DFT results

Compound & Space group & Case & Method & Remark & Result \\
\hline
HBr adsorption on OH- and H-covered Ge(100)-2×1, one OH and one H per dimer, all OH on the same side of the row & - & coverage 0.78 per nm², reacted: split into Br (unbound) and H (on O), 1 Br-H bond opened & rev-vdW-DF2//r²SCAN+rVV10 & not checked against measurements; other products may be lower & reaction energy for chemisorption from the gas, with reaction at the surface (negative = exothermic) -0.93 eV \\
β-silicon nitride & No. 176 & iron-for-silicon substitution, charge +1, spin 5/2, about Cs symmetry, nucleus: N with 2 Si at 1.70 to 1.72 Å and 1 Fe at 1.84 Å, 1.84 Å from the atom with the most spin, mean of 2 alike & DD-PBE0 on HSE06 geometries & a state with opposed spins is lower; not HSE06's ground state & a$_{iso}$(¹⁴N) 2.91 MHz; ¹⁴N anisotropic hyperfine constant b (A∥ = a + 2b) 1.18 MHz; ¹⁴N NQCC -1.16 MHz; site spin magnetisation (Voronoi-cell integration) 0.141 electrons \\